Formula  Space group  Case  Functional  Root-mean-square displacement of Sb along one axis at 298 K by r2SCAN with dispersion forces [Å]
RhRuSb2  No. 26  element: Sb  r2SCAN+rVV10, harmonic  0.064
PdPrSb2  No. 129  -  r2SCAN+rVV10, harmonic  0.095